First-principles data

## rock-salt MgO, Ga-on-Mg substitution, charge 0, spin 1/2, about Oh symmetry, nucleus: Mg with 6 O at 2.10 to 2.11 Å, 5.16 Å from the atom with the most spin, mean of 24 alike
DD-PBE0 on HSE06 geometries results
remark: this charge is never the stable one; the isotropic part lacks core polarization
isotropic HFCC of magnesium-25: -0.36 MHz
anisotropic ²⁵Mg hyperfine coupling constant b (A∥ = a + 2b): -0.03 MHz